First-principles data

According to PBE, a 2D sheet of Bi4Sb4Se3STe8 has a theoretical band gap of 0.8 eV.

At the r²SCAN+rVV10 level, the monoclinic Nb4CN(010) surface in P2_1/m (7.8 Å slab) shows a WF of 3.5 eV.